[DFT-r2SCAN] Fe5Ge in P-3m1, No. 164, nonmagnetic calculation: average DOS within approximately ±0.2 eV of the Fermi level = 1.922 states/eV per atom, total energy with respect to the ferromagnetically initialised solution = 950.2 meV per Fe atom
[rSCAN] Si3Mo2C2N3 in R3m, No. 160, P = 16 GPa: average DOS within approximately ±0.2 eV of the Fermi level = 0.201 states/eV per atom
[optPBE-vdW] Ti3Ru2Mg3 in P-62m, No. 189, in the Ti3Ru2In3 lattice: average DOS within approximately ±0.2 eV of the Fermi level = 0.934 states/eV per atom
[MS1] Sc2Bi2TeSe in P4mm, No. 99, under biaxial strain of -1% in the (100) plane: average DOS within approximately ±0.2 eV of the Fermi level = 0.159 states/eV per atom
[DFT (LDA)] ordered Sn2.5Si0.5C2 in Cm, No. 8, P = 16 GPa: average DOS within approximately ±0.2 eV of the Fermi level = 0.299 states/eV per atom
[rSCAN] TiAg2Al4 in R-3m, No. 166: average DOS within approximately ±0.2 eV of the Fermi level = 0.361 states/eV per atom
[DFT-r2SCAN] L10 VRh, under +2.25% shear between [110] and [001]: average DOS within approximately ±0.2 eV of the Fermi level = 1.040 states/eV per atom, avg. Fermi velocity v_F = 4.533 10⁵ m/s, strain energy = 2.785 meV per atom, stress in shear = 2.863 GPa
[DFT-HSE06] cubic Laves phase UAl2, +3% axial strain along [001] at fixed cross-section: average DOS within approximately ±0.2 eV of the Fermi level = 0.325 states/eV per atom, spin polarization ratio near the Fermi energy = -19.58 %, max. atomic spin moment m_s = 2.544 μB